DFT results

HSE06 on r2SCAN geometries predicts that an O atom (bonded to 1 In and 3 Zn; 3.37 Å from the defect) at an O vacancy holding one H (charge +1; as H on metal; the missing O was bonded to 3 In; nearest metals In at 1.9 Å, In at 2.1 Å, In at 2.1 Å, Zn at 3.2 Å and Zn at 3.4 Å) in amorphous InGaZnO4 of low density (4.75 g/cm³) (remark: such values missed their lab check; a learned potential made the glass) has a ¹⁷O quadrupole coupling C_Q (eQV_zz/h) of 3.34 MHz.